Q: What does DFT (PBEsol) give for Y3PSb2 in I4/mmm?
A: The density of states within about 0.4 eV of the Fermi level is 0.164 states/eV per atom.

Task: estimate the SCAN result for Ga6N3P2As in Pm.
Answer: density of states within about 0.4 eV of the Fermi level 0.026 states/eV per atom